compound, space group, theory, remark, B/G, longitudinal wave speed c_L [km s⁻¹], transverse sound velocity [km s⁻¹], average acoustic velocity [km s⁻¹], Debye temperature T_D [K], theoretical minimum κ_L [W/mK]
Sc2TiAuO, P4/mmm, r²SCAN, "metallic, and in good metals electrons carry most of the heat", 1.78, 5.69, 3.23, 3.59, 427, 1.1
rhombohedral ZnSnBiSb, No. 160, r2SCAN+rVV10, "metallic, and in good metals electrons carry most of the heat", 2.39, 3.25, 1.68, 1.88, 176, 0.36
orthorhombic NaGe2N3, No. 36, r²SCAN, -, 1.78, 7.47, 4.23, 4.71, 609, 1.7
triclinic C22H20N2O3, No. 1, r2SCAN+rVV10, -, 2.77, 3.63, 1.79, 2.01, 285, 0.91